First-principles data

Q: What does hybrid DFT (HSE06) give for MgMoRu₂ in P4/mmm (remark: doubtful: it includes the strain energy of another functional's geometry)?
A: The formation energy from the elements is -0.13 eV/atom.

Q: What does rev-vdW-DF2 give for Sr₃AuN in Pm3̄m?
A: The formation energy from the elements is -0.64 eV/atom.

Q: What does DFT (PBEsol) give for SrCu₂Zn in R3̄m?
A: The formation energy from the elements is -0.13 eV/atom.

Task: estimate the DFT (PBEsol) result for CaGeO₃ in R3̄.
Answer: formation energy from the elements -2.35 eV/atom
In experiments on CaGeO3 (triclinic, P-1), the formation enthalpy is -1285.3 kJ/mol (298 K).

Q: What does DFT (r2SCAN) give for Hf2Ti2Al3 in P6/mmm?
A: The formation energy from the elements is -0.46 eV/atom.

Task: estimate the DFT (PBEsol) result for Pt₃In₂Te₂ in R3̄m.
Answer: formation energy from the elements -0.29 eV/atom

Task: estimate the r2SCAN+D3(BJ)-ATM result for AgCd₂GaSe₄ in I4̄2m (remark: doubtful: it includes the strain energy of another functional's geometry).
Answer: formation energy from the elements -0.63 eV/atom

Task: estimate the DFT (r2SCAN) result for Nb₆RuIr in Pm3̄.
Answer: formation energy from the elements -0.38 eV/atom